Calculated properties

Calculations on the band of the O-H stretch of hydrogen-bonded OH bonded to Si (the lower in wavenumber of 2 such; one mode per cell) at the reacting site after the step O-H* + HfCp(NMe2)3 → O-Hf(C5H5)(NMe2)2* + HNMe2 on (101) surface of α-cristobalite SiO2 with 4.9 Q³ silanols/nm² (1.6 nm² cell) with PBEsol (remark: the product may have lower forms) yield a mean internuclear distance r of the bonds taking part in the stretch of 1.117 Å.